Pt3Co3Al2 intermetallic [No. 47] by HSE06 (remark: doubtful: it includes the strain energy of another functional's geometry) -> formation energy -0.7 eV/atom
Zr2MnRh intermetallic [No. 65] by MACE-MPA-0 (machine-learned potential) -> formation energy -0.5 eV/atom
aluminum indium sulfide (AlInS2) [No. 160] by HSE06 -> formation energy -0.8 eV/atom
S2Sb2Se [No. 71] by MS-B86bl -> formation energy -0.1 eV/atom